Calculated properties

clean (010) surface of β-Ga2O3, surface Ga atom (bonded to 4 O; 0.7 Å below the adsorbate-free surface's top heavy atom) beside intact adsorbed MoF6, adsorbed at an areal density of 0.73/nm²
functional: r2SCAN on r2SCAN+rVV10 geometries
remark: the surface is metastable, as it has a lower form; partly dissociated, with a bond stretched by over 18%; at best metastable, as a reacted form is lower; a bond of the surface opens
ground-state Bader charge of Ga: 1.84 e
Ga Bader charge (core-hole state, incl. hole charge): 2.21 e